isolated slab with 8 metal-atom layers built from bulk antipolar Pbca ZrO2 in the (011) orientation, Miller indices referred to a 10.1 × 5.3 × 5.1 Å cell, 6 H2O adsorbed per 74 Å² surface cell on each side by r2SCAN+rVV10 (remark: not checked against measurements) => excess energy over the bulk monoclinic (P21/c) polymorph and free H2O molecules at 0 K -8.6 meV per cation, parent-crystal ΔE vs. bulk monoclinic (P21/c) 21.0 meV per cation